Calculated properties

compound	system	theory	remark	quadrupole coupling C_Q of ¹⁷O [MHz]
low-density amorphous InGaZnO$_{4}$ (5.24 g/cm³)	O atom (bonded to 1 In and 2 Ga; 3.28 Å from the defect) at interstitial H (charge -1; as a hydroxyl; nearest metals Ga at 2.5 Å, In at 2.6 Å, In at 2.9 Å, Ga at 2.9 Å and In at 3.0 Å)	LAK on r²SCAN geometries	such values missed their lab check; a learned potential made the glass; metals trap two of the electrons, and in HSE06 such forms are almost never as stable as charge +1; includes a lasting rearrangement of the glass	4.62